Q: What does r2SCAN meta-GGA give for Sr2Mg2Ta3Fe2Ni2Sb5S2 (I-4m2)?
A: The ΔEf is -0.8 eV/atom.

Task: estimate the r2SCAN meta-GGA result for CsCo4Te4 (C2/m).
Answer: ΔEf -0.2 eV/atom

Task: estimate the r2SCAN meta-GGA result for Fe2AlSi3 (P2_1/c).
Answer: ΔEf -0.2 eV/atom

Q: What does HSE06 hybrid DFT give for BaGa2SiS6 (P1)?
A: The ΔEf is -1.2 eV/atom.

Q: What does r2SCAN meta-GGA give for Sr2CaLa2Ce3O12 (Amm2)?
A: The ΔEf is -3.5 eV/atom.

Q: What does r2SCAN meta-GGA give for Cs6CdGeSb4 (P2_1/m)?
A: The ΔEf is -0.5 eV/atom.

Task: estimate the r2SCAN+rVV10 result for alpha-MnS (Fm-3m).
Answer: ΔEf -1.1 eV/atom
Measurements on it find a formation enthalpy of -213.8 kJ/mol (alabandite, 298.15 K).

Q: What does r2SCAN meta-GGA give for BaS8 (P2/c)?
A: The ΔEf is -0.5 eV/atom.

Task: estimate the r2SCAN meta-GGA result for AgNiCoO4 (Pbcm).
Answer: ΔEf -1.0 eV/atom

Q: What does r2SCAN+rVV10 give for Cd8SbAsP2I4 (C2)?
A: The ΔEf is -0.3 eV/atom.

Task: estimate the r2SCAN meta-GGA result for AlB2-type yttrium diboride.
Answer: ΔEf -0.6 eV/atom

Task: estimate the r2SCAN meta-GGA result for BaSr3Hf4Ge4O20 (P2).
Answer: ΔEf -3.0 eV/atom

Task: estimate the r2SCAN meta-GGA result for Hg2CdZnSe4 (P-42m).
Answer: ΔEf -0.5 eV/atom

Task: estimate the r2SCAN meta-GGA result for HfPtGe (Pnma).
Answer: ΔEf -1.0 eV/atom

Q: What does r2SCAN+U give for FeVO4 (I41md)?
A: The ΔEf is -2.0 eV/atom.
When FeVO4 (P-1) is measured, the formation enthalpy is -277.72 kcal/mol (298 K).

Q: What does DFT (PBEsol) give for MgSi8C8 (P-6m2)?
A: The ΔEf is -0.2 eV/atom.

Task: estimate the r2SCAN meta-GGA result for Cr3TiN4 (P-6m2).
Answer: ΔEf -0.8 eV/atom

Q: What does r2SCAN meta-GGA give for Sr2Al2TaNbO10 (P2/c)?
A: The ΔEf is -3.3 eV/atom.

Task: estimate the r2SCAN meta-GGA result for TiFe3Si2 (P-3m1).
Answer: ΔEf -0.4 eV/atom

Task: estimate the r2SCAN+rVV10 result for Na2PrAsSeS3 (P2_1).
Answer: ΔEf -1.3 eV/atom

Q: What does HSE06+D3 give for B2F4 (P21/c)?
A: The ΔEf is -2.5 eV/atom.

Task: estimate the r2SCAN+rVV10 result for Rb5ErBr8 (C2/m).
Answer: ΔEf -2.0 eV/atom

Q: What does r2SCAN meta-GGA give for La3AgIn2Se8 (Pmc21)?
A: The ΔEf is -1.5 eV/atom.

Q: What does r2SCAN meta-GGA give for Mg17HgSi9 (R3)?
A: The ΔEf is -0.2 eV/atom.